First-principles data

Compound  Case  Theory  Remark  Result
the reaction CH3CH(CH3)OH* → CH3CH(CH3)O* + H* on Ru(0001) precovered with 1.9 (EtCp) per nm²  1.59 nm² cell  harmonic transition-state theory on RPBE//rev-vdW-DF2  may be too fast, as any rise to the separated fragments isn't counted; the reactant is unbound in this method, so this means little  log₁₀ of the forward rate constant k_f (s⁻¹) at 200 °C 7.7; log₁₀ of the forward rate constant k_f (s⁻¹) at 300 °C 8.6; log₁₀ of the forward rate constant k_f (s⁻¹) at 400 °C 9.2
cyclo[CH(O)CHCHCHCHCH]* → cyclo[CCH(O)CHCHCHCH]* + H* on Mo(111)  -  harmonic transition-state theory on rev-vdW-DF2  this method missed its lab check on barriers  log₁₀ of the forward rate constant k_f (s⁻¹) at 200 °C 7.2; log₁₀ of the forward rate constant k_f (s⁻¹) at 300 °C 8.3; log₁₀ of the forward rate constant k_f (s⁻¹) at 400 °C 9.0; log10 of the backward rate constant in site⁻¹ s⁻¹ at 300 °C and unit coverages 5.0